Calculated properties

ZrBa6S8 (space group Fm-3m, No. 225)
functional: hybrid DFT (HSE06)
net magnetization: 0.00 μ_B/atom

AlNb6Sb (space group Pm-3, No. 200)
functional: DFT (r2SCAN)
atomic volume: 17.9 Å3/atom

Ni4NbP2 (space group P42/mnm, No. 136)
functional: DFT (r2SCAN)
rigidity modulus: 93 GPa
Young's modulus: 247 GPa

Zn2SiSe4 (space group I-42m, No. 121)
functional: DFT (r2SCAN)
lattice thermal conductivity along the a axis at 300 K from the Boltzmann transport equation with r2SCAN: 6.39 W/(m·K)
b-axis lattice thermal conductivity at 300 K from the Boltzmann transport equation with r2SCAN: 6.39 W/(m·K)
κph ∥ c (300 K, BTE, r2SCAN): 9.81 W/(m·K)
Λ50 at 300 K (phonon BTE, r2SCAN): 96.5 nm
κL (avg., isotopically pure, 300 K, r2SCAN-BTE): 7.74 W/(m·K)
four-phonon scattering rate of heat-carrying phonons normalized to their total rate at 300 K (Boltzmann equation, r2SCAN functional): 9.0 %

Pd5La(11-21) surface (space group P6/mmm, No. 191)
functional: DFT (r2SCAN)
E_surf: 1.40 J m-2

V2Cr2MgS8 (space group Imm2, No. 44)
functional: DFT (r2SCAN)
net magnetization: 0.00 μ_B/atom

perovskite RhBiO3
functional: the Bethe-Salpeter equation (on r2SCAN's bands)
lowest singlet exciton binding energy from the Bethe–Salpeter equation: 0.179 eV
energy of the lowest singlet exciton relative to the lowest triplet: 181.0 meV
splitting between the lowest singlet and the first non-dark singlet: 93 meV

Cu2Ir4B3 (space group Amm2, No. 38)
functional: the bands' velocities (r2SCAN, with PBEsol's spin-orbit correction)
ħω_p (r²SCAN): 5.03 eV

Al3Tm2 (space group Fdd2, No. 43)
functional: DFT (r2SCAN)
remark: 4f moments left out
net magnetization: 0.00 μ_B/atom

Ga3Co4Ge (space group R3, No. 146)
functional: r2SCAN, for the best-conducting or the mean polarisation
remark: above a zero of ε1 at 0.34 eV that is too damped to count
lowest plasmon energy ħω_p (highest-conductivity or averaged polarization): 18.40 eV

1T-TiTe2
functional: r2SCAN+D4
rigidity modulus: 18 GPa
Young's modulus: 45 GPa

La8Ge5Se (space group I-4)
functional: DFT (r2SCAN)
D_calc: 6.33 g/cm3
energy relative to the most stable decomposition products: 27 meV/atom
cohesive energy (E_coh): 4.93 eV per atom
DOS at the Fermi level: 1.03 per eV per atom